Simulation summary

| Formula | Space group | System | Theory | Voronoi atomic spin population ρ [electrons] |
|---|---|---|---|---|
| diamond cubic Si | Fd-3m | Pt on Si's site next to interstitial H, charge 0, spin 1/2, about Cs symmetry, nucleus: Pt with 1 H at 1.62 Å and 4 Si at 2.37 to 2.38 Å, part of the defect and with the most spin | r2SCAN on HSE06 geometries | 0.188 |